| compound | symmetry | system | functional | remark | result |
|---|---|---|---|---|---|
| MoIr5 | C2/m | (010) surface, 3.8 Å film | r²SCAN | - | density of states within about 0.2 eV of the Fermi level 1.306 states/eV per atom |
| orthorhombic potassium metaniobate | - | W substituting for Nb (WNb), 1 in every 6 substituted | r2SCAN+D3(BJ)-ATM | - | theoretical widest gap near the Fermi level 1.961 eV; theoretical gap between filled and empty levels 0.000 eV |
| Mo5 N4 Ti2 V1 | Pmm2 | neutral vacant N site (Va_N) (next to 5 Mo and 1 V), supercell of 24 atoms | TPSS | - | density of states within about 0.4 eV of the Fermi level 0.582 states/eV per atom |
| Cr1 Ir1 Ti2 | P4/mmm | neutral Ir-on-Ti antisite (IrTi), 32-atom supercell, elemental reference states | r²SCAN | doubtful: the cells may be in different spin or electronic states, so their differences needn't come from the stated change | defect formation energy -0.12 eV |
| HfZrMoN3 | P63mc | Sn substituting for Mo, 1 in 8 | r²SCAN | - | density of states within about 0.4 eV of the Fermi level 0.446 states/eV per atom |
| Nb1 Ta2 Ti5 | Fmm2 | neutral Ta-on-Nb antisite (TaNb), 32-atom supercell, elemental reference states | r²SCAN | - | defect formation energy 0.02 eV |
| Ba4 Ga1 (101) | I4/m | t_film = 11.6 Å | WC | - | density of states within about 0.2 eV of the Fermi level 1.257 states/eV per atom |
| Cr1 F1 O4 Y1 | C2/m | S substituting for O (SO) (site 1 of 3), 1 in every 16 substituted | GAM | doubtful: it includes the strain energy of another functional's geometry | substitution energy 2.63 eV |
| Co1 Ni6 Pt1 | P6̄m2 | - | LDA | - | net moment 0.72 μB/atom |
| La3 Rh8 Sr1 | R3m | neutral vacant La site (VLa) (next to 1 La, 12 Rh and 3 Sr), 36-atom supercell, elemental reference states | PBEsol | - | defect formation energy 3.44 eV |
| Sb4Se3Te3 | - | sheet | HSE06 | doubtful | electron affinity 4.55 eV |
| Ca1 Fe2 P1 Si1 | I4mm | neutral vacant Ca site (VCa), supercell of 25 atoms | r²SCAN | doubtful | spin polarisation near the Fermi level -12.27 %; largest spin moment on one atom 2.159 μB |